DFT results

Formula, Symmetry, Case, Functional, Remark, Result
Zn8S4Se3Te, Pmm2, "neutral Zn vacancy (site 5 of 5), 32-atom cell, from the pure elements", DFT (LDA), doubtful: it includes the strain energy of another functional's geometry, defect formation energy 3.60 eV
MgCd2ZnO4, C2/m, "(010) surface, 7.9 Å film", MACE-MPA-0 (machine-learned potential), -, surface energy 1.24 J/m2
Ag3 Pt1, R-3m, "(11-20) slab, 8.4 Å film", WC, -, calculated band gap 0.00 eV
rock-salt ScAs, Fm-3m, "(001) surface, 16.2 Å film", DFT-r2SCAN, -, mean distance to the nearest neighbour 2.707 Å; distance between the film's outermost nuclei 13.86 Å; shortest distance between two atoms 2.645 Å